First-principles data

| formula | space group | system | theory | result |
|---|---|---|---|---|
| Cd1 I3 | C2, monoclinic | +1.6% biaxial strain in the (100) plane | DFT-r2SCAN | lattice parameter a 13.13 Å; lattice parameter b 7.041 Å; unit-cell parameter c 9.462 Å; theoretical density 4.367 g cm⁻³; average nearest-neighbor distance 2.838 Å; shortest I–neighbor distance in the first coordination shell 2.820 Å |
| B4 N1 P1 Sb2 | Pmm2, orthorhombic | - | AM05 | theoretical VBM–CBM gap 0.00 eV |